First-principles data

## La2Pd4InAl3 in C222, neutral Al-on-La antisite, 30-atom cell
DFT-r2SCAN results
mean outward relaxation of the nearest neighbours around the defect: -0.079 Å
maximum host-atom displacement: 1.185 Å

## YScAgIn in F-43m, neutral Ag-on-In antisite, 32-atom cell
DFT-r2SCAN results
mean outward relaxation of the nearest neighbours around the defect: -0.070 Å
maximum host-atom displacement: 0.078 Å

## Na2TlBiI6 in R3, neutral I vacancy (site 1 of 2), 30-atom cell
DFT-r2SCAN results
mean outward relaxation of the nearest neighbours around the defect: 0.153 Å
maximum host-atom displacement: 0.364 Å

## tetragonal intermetallic Ru2RhNi2Al5 in P4mm, #99, neutral vacant ruthenium site (8-fold site), 40-atom cell
DFT-r2SCAN results
mean outward relaxation of the nearest neighbours around the defect: -0.006 Å
maximum host-atom displacement: 0.035 Å